Computed values

| Crystal | Symmetry | Theory | Remark | Energy of formation [eV per atom] |
|---|---|---|---|---|
| GeGa2S4 | I-4m2 | GGA-PBE | - | -0.30 |
| TaNb3N4 | Pmm2 | GGA-PBEsol | - | -1.13 |
| La4CuGaO8 | C2/m | GGA-PBEsol | - | -2.81 |
| Co3IrSi8 | C2/m | LDA | doubtful: it includes the strain energy of another functional's geometry | -0.58 |
| Zn3CS | Pmmm | LDA | - | 0.20 |
| CsPd2O3 | R-3m | GGA-PBEsol | - | -0.86 |
| RbLiBi2O6 | R32 | revTPSS | doubtful: it includes the strain energy of another functional's geometry | -1.06 |
| Ga2Al3P3As2 | Cm | r²SCAN | doubtful: it includes the strain energy of another functional's geometry | -0.62 |